Calculated properties

SnLa4SbTe2 (P2/m) by r2SCAN+SOC -> average volume per atom 35.2 Å³ per atom